Calculated properties

Crystal	Space group	Case	Functional	Result
RuNiCuAl2	I4mm	-1.2% uniaxial strain along [110]	LAK	DOS within ~0.2 eV of E$_{F}$ 0.414 states/eV per atom
WTi$_{3}$N$_{4}$	Pmm2	-	DFT-LDA	DOS within ~0.2 eV of E$_{F}$ 0.726 states/eV per atom; largest local spin magnetic moment μ$_{spin}$ 0.001 μB
NiPd$_{2}$Zn	Fm$\bar{3}$m	lattice parameters set to NiAu$_{2}$Zn values	WC	DOS within ~0.2 eV of E$_{F}$ 1.203 states/eV per atom; mean magnitude of the group velocity on the Fermi surface 1.715 10⁵ m/s; spin polarization P close to the Fermi level -70.72 %; largest local spin magnetic moment μ$_{spin}$ 0.570 μB
TaW$_{2}$Ru$_{2}$	I4/mmm	-	r2SCAN meta-GGA	DOS within ~0.2 eV of E$_{F}$ 1.009 states/eV per atom; Drude plasma energy ħω_p averaged over directions 4.296 eV; ω$_{p}$ (basal plane) 4.880 eV; bare c-axis plasma frequency ω$_{p}$,c 2.781 eV; product of resistivity and electron mean free path, averaged over directions 9.889 10⁻¹⁶ Ω m²; basal-plane ρλ 7.875 10⁻¹⁶ Ω m²
TaNbWMo	I4/mmm	-1.5% biaxial strain in the (001) plane	DFT-LDA	DOS within ~0.2 eV of E$_{F}$ 0.603 states/eV per atom; ΔE vs. the undeformed cell 10.79 meV/atom; mean in-plane stress (negative in compression) -7.304 GPa
GeSi5C2	Amm2	-	r2SCAN meta-GGA	DOS within ~0.2 eV of E$_{F}$ 0.068 states/eV per atom
Ti$_{5}$Cu$_{3}$	P4/mmm	-	GGA-PBEsol	DOS within ~0.2 eV of E$_{F}$ 0.808 states/eV per atom; Voigt–Reuss–Hill shear modulus 51.96 GPa; polycrystalline Young's modulus (Hill) 138.4 GPa; C$_{11}$ 197.9 GPa; C$_{12}$ 83.90 GPa; C$_{13}$ 126.4 GPa
VZr2TiN4	Cmmm	on the lattice of HfZr2TiN4	GGA-PBEsol	DOS within ~0.2 eV of E$_{F}$ 0.451 states/eV per atom; spin polarization P close to the Fermi level -2.86 %; largest local spin magnetic moment μ$_{spin}$ 1.334 μB